| formula | case | theory | remark | result |
|---|---|---|---|---|
| bixbyite Y2O3 | Hf interstitial migration, path: the lowest for long-range travel, charge +2 | r2SCAN meta-GGA | not checked against measurements | diffusion barrier at -1.5% volume change under isotropic (hydrostatic) strain 2.197 eV; diffusion barrier at +1.5% volume change under isotropic (hydrostatic) strain 2.057 eV; E_m at -2% biaxial (001) in-plane strain, most favourable orientation 2.058 eV; E_m at +2% biaxial (001) in-plane strain, most favourable orientation 1.774 eV; migration energy at -1% strain under uniaxial stress along [110], most favorable orientation 2.044 eV; migration energy at +1% strain under uniaxial stress along [110], most favorable orientation 1.996 eV |
| HfO2 on InGaZnO4 (both amorphous) | O atom (bonded to 1 H at 1.00 Å and 2 Ga at 1.89 to 1.95 Å; bonded to the added H; 3.3 Å into the amorphous InGaZnO4 from the interface) at interstitial H (charge +1; 4.0 Å into the amorphous InGaZnO4 from the interface) in a stack | HSE06 ΔSCF | atoms' shifts narrowly missed their lab check; one small model of the interface | E_B − ⟨E_B⟩ for O 1s (average taken inside the amorphous InGaZnO4 without the defect) 1.48 eV |
| Zn(C2H5)2* → Zn(C2H5)* + C2H5* on Ru(0001) precovered with 9.8 O atoms/nm² | supercell area of 1.02 nm² | harmonic transition-state theory on rev-vdW-DF2 | this method missed its lab check on clean surfaces' barriers; any barrier to entering the layer is left out; may be too fast, as any rise to the separated fragments isn't counted | log10(reaction probability per collision from the gas) at 300 °C, site blocking by the layer ignored 0.0 |
| Q³ α-cristobalite SiO2(101) surface (4.9 SiOH nm⁻²) | band of the Si-O stretch of O bonded to Hf and Si (mixed with the Hf-O stretch of O bonded to Hf and Si; one mode per cell) at the reacting site before the step Hf-O-H* + ZnEt2 → Hf-O-ZnEt* + C2H6 (earlier: HfCl4 binds at O-H and loses Cl as HCl, then H2O replaces the grafted group's Cl with OH, releasing HCl (three times)), 1.6 nm² surface cell | r2SCAN+rVV10 | not checked against measurements | surface-normal component of the infrared intensity per cell 400 km/mol |
| second reaction intermediate for hydrolysing the Si–O bond of SiF3–OSiH3 (a cluster representing SiO2) under acid conditions with H3O⁺ in water | 2 further explicit waters, etchant at 1 mol/L, associative path; at this point: adduct | ωB97M-V/SMD//B3LYP-D4 | - | Wiberg bond order (WBO) of the silicon–oxygen bond to the leaving group 0.40; q_IAO(central Si) 2.05 e; IAO-derived partial atomic charge on the O being displaced -0.83 e |
| H_i in a-In-Sn-Zn-O (In:Sn:Zn = 1:1:1) | hydroxyl on Sn and Zn (O–metal distances 2.00 and 2.10 Å in that order), charge -1, closest O to H outside the hydroxyl at 1.56 Å | r2SCAN meta-GGA | a learned potential made the glass; this method's wavenumbers just missed their lab check | ν_O-H (harmonic) 3127 1/cm; O-H bond length 0.991 Å; net Bader charge of H 0.61 e |
| gaseous Ti(GeH3)(NMe2)3 | name: tris(dimethylamido)(germyl)titanium | ωB97M-V//ωB97X-D3(BJ) | - | ΔE_relax (cation, neutral geometry → cation geometry) -0.73 eV; anion relaxation energy (E_relaxed − E_neutral geometry) -0.86 eV |
| inward migration of oxygen at the stepped (211) surface of rhodium | θ_O = 5.6 nm⁻² (4 atoms/cell), least-bound atom, IS: lowest subsurface minimum at depth ≤ 2.15 Å, FS: lowest minimum at depth 2.15–4.3 Å, rest of the adlayer still adsorbed | RPBE on rescaled rev-vdW-DF2 geometries | not checked against measurements | effective barrier for the overall process, ZPE not included 1.81 eV |